{"compound": "tetragonal HfZrO4", "space_group": "I4_1/a, no. 88", "method": "DFT-r2SCAN", "V/N [Å³ per atom]": 11.1}